Calculated properties

formula  symmetry  method  result
CsKSnI6  I-4  r2SCAN+rVV10  mass per unit volume 4.59 g/cm³; E$_{coh}$ 2.54 eV/atom
YCo$_4$Al  Cmmm  DFT-r2SCAN  mass per unit volume 6.68 g/cm³; ΔE vs. competing phases 31 meV/atom; E$_{coh}$ 4.67 eV/atom; density of states at the Fermi level 0.52 per eV per atom